Calculated properties

At the rVV10 level, CsHI<sub>2</sub> (C2/c) shows a CBM effective mass of 0.35 m0.
At the hybrid DFT (HSE06) level, Ga4AlPAs4 (R3m) shows a formation energy from the elements of -0.50 eV per atom.
At the vdW-DF-C09 level, CdNbAu<sub>2</sub> (P4/mmm) shows a formation energy from the elements of -0.18 eV per atom.
According to DFT (LDA), Rb<sub>2</sub>KTlBr<sub>4</sub> (P2/m) has a formation energy from the elements of -1.73 eV per atom.
According to optPBE-vdW, ordered SnS<sub>0.5</sub>Se<sub>0.25</sub>Te<sub>0.25</sub> (C2/m) has a formation energy from the elements of -0.46 eV per atom.
At the DFT (r2SCAN) level, HfTiMoCo (P4mm) (lattice parameters set to HfTiMoPt values) shows a theoretical band gap of 0.00 eV.
At the PET-MAD-S 1.6 (machine-learned potential) level, ordered Zn<sub>0.5</sub>Cd<sub>0.5</sub>Cl<sub>2</sub> (P222<sub>1</sub>) shows a mean atomic volume of 27.8 Å^3/atom.
According to hybrid DFT (HSE06), ordered Mg<sub>0.8</sub>Cd<sub>0.2</sub>S (I-4m2) (remark: doubtful: it includes the strain energy of another functional's geometry) has a formation energy from the elements of -1.38 eV per atom.
According to DFT (PBEsol), Pb<sub>2</sub>ZnSSe<sub>2</sub> (Imm2) has a mean atomic volume of 26.0 Å^3/atom.
At the DFT (PBEsol) level, La<sub>2</sub>Se<sub>2</sub>Po (C2/m) shows a lattice parameter a of 8.430 Å, a unit-cell parameter b of 4.867 Å, a unit-cell edge length c of 7.875 Å, a mass density of 6.627 g/cm3, a mean nearest-neighbour (NN) spacing of 3.030 Å and a mean separation ⟨d⟩ between selenium and its 4 closest neighbors of 2.935 Å.
According to vdW-DF2, Ba2AsCl (P4/mmm) has a mean atomic volume of 38.3 Å^3/atom.
According to DFT (PBEsol), RbMgRhH<sub>6</sub> (F-43m) (remark: doubtful: two programs disagree under PBEsol) has a lowest optical phonon frequency at Γ (imaginary shown as negative) of -119.4 cm^-1.
According to DFT (r2SCAN), PbZn3S3Te (P3m1) has a mass density of 5.192 g/cm3, a mean nearest-neighbour (NN) spacing of 2.444 Å, a lattice parameter a of 4.025 Å, a unit-cell edge length c of 14.30 Å and a Pb-site bond length averaged over the 4 nearest neighbours of 2.840 Å.
According to hybrid DFT (HSE06), PbRuTeO<sub>6</sub> (P312) ((0001)-plane biaxial strain: -2%) (remark: without LO-TO splitting) has a highest Γ-point phonon frequency of 690 cm^-1.
At the PET-MAD-S 1.6 (machine-learned potential) level, ordered Sc<sub>3</sub>ZnAl<sub>0.5</sub>In<sub>1.5</sub> (I4mm) shows a polycrystalline transverse sound velocity of 2.427 km s⁻¹ and a Debye temperature Θ<sub>D</sub> from the average sound velocity of 294.6 K.
At the DFT (LDA) level, ordered Mg<sub>0.25</sub>Zn<sub>0.75</sub>Se<sub>0.75</sub>Te<sub>0.25</sub> (Amm2) shows a mean atomic volume of 24.2 Å^3/atom.
At the DFT (PBEsol) level, AlBN<sub>2</sub> (Pmn2<sub>1</sub>) ((100)-plane biaxial strain: +2%) shows a mean atomic volume of 8.3 Å^3/atom.
According to PET-OMAD-S (machine-learned potential), HgPb2Cl4 (C2/m) has an isotropic shear modulus μ (Hill approximation) of 3.52 GPa, an E<sub>Hill</sub> of 9.29 GPa, an isotropic Poisson ratio (VRH) of 0.318, a polycrystalline P-wave velocity of 1.606 km s⁻¹, a polycrystalline transverse sound velocity of 0.829 km s⁻¹ and a Debye temperature Θ<sub>D</sub> from the average sound velocity of 84.48 K.
According to DFT (r2SCAN), MnGa<sub>2</sub>Al<sub>6</sub> (P-62m) has a formation energy from the elements of -0.02 eV per atom.
According to r2SCAN+D3(BJ)-ATM, HgHfCl<sub>6</sub> (R-3) (+1.5% uniaxial strain parallel to [0001]) has a lowest optical phonon frequency at Γ (imaginary shown as negative) of 44.67 cm^-1, a direction-averaged optical dielectric constant of 4.139, a static refractive index n(0) averaged over directions of 2.035 and an optical birefringence (extraordinary minus ordinary) of 0.066.
According to PET-OMAD-S (machine-learned potential), HfTiC2 (Pmmn) (remark: without LO-TO splitting) has a highest Γ-point phonon frequency of 684 cm^-1.
At the HSEsol level, BaPt<sub>2</sub>Ga<sub>2</sub> (I4/mmm) (lattice parameters set to BaAu<sub>2</sub>Ga<sub>2</sub> values) shows a theoretical band gap of 0.00 eV.
At the DFT (PBEsol) level, Ga<sub>3</sub>Al<sub>3</sub>P<sub>4</sub>As<sub>2</sub> (P3m1) shows a CBM effective mass of 0.35 m0.
At the PET-OMat-S (machine-learned potential) level, TaIrSi (F-43m) shows an isotropic shear modulus μ (Hill approximation) of 74.82 GPa, an E<sub>Hill</sub> of 200.2 GPa, a C<sub>11</sub> of 285.0 GPa, a C<sub>12</sub> of 165.5 GPa, a C<sub>44</sub> of 86.95 GPa and an isotropic Poisson ratio (VRH) of 0.338.
At the vdW-DF2 level, caesium dichlorobromide (R-3m) shows a C<sub>13</sub> of 4.12 GPa, a C<sub>33</sub> of 45.48 GPa, a C<sub>44</sub> of 3.95 GPa, an isotropic Poisson ratio (VRH) of 0.302, a polycrystalline P-wave velocity of 2.652 km s⁻¹ and a polycrystalline transverse sound velocity of 1.412 km s⁻¹.
According to mBEEF, ordered Sc<sub>0.25</sub>Ga<sub>0.5</sub>Al<sub>0.25</sub>N (Cmmm) ((010)-plane biaxial strain: +3%, cell clamped out of plane) has a strain energy per atom of 27.10 meV atom⁻¹ and a half-trace of the in-plane stress tensor (compression negative) of 11.87 GPa.
According to r2SCAN+rVV10, BaNbP2O8 (C2/m) (+0.75% uniaxial strain along [100]) (remark: doubtful: a missing or small moment may come from starting with too little spin, or none) has a theoretical band gap of 0.00 eV.
According to DFT (r2SCAN), ordered Mg<sub>0.25</sub>Cd<sub>0.5</sub>Hg<sub>0.25</sub>Se<sub>0.25</sub>Te<sub>0.75</sub> (Cm) has a CBM effective mass of 0.09 m0.
According to r2SCAN+SOC, Sr<sub>2</sub>RuAgN (P4/mmm) has a formation energy from the elements of -0.42 eV per atom.
According to DFT (PBEsol), CsCl-type IrGa (Pm-3m) has a compression modulus of 245 GPa.
According to r2SCAN+rVV10, Al<sub>2</sub>C (P-3m1) has a formation energy from the elements of 0.24 eV per atom.
At the PET-OMAD-S (machine-learned potential) level, ordered WGe<sub>0.5</sub>Si<sub>1.5</sub> (P4/nmm) shows a compression modulus of 208 GPa.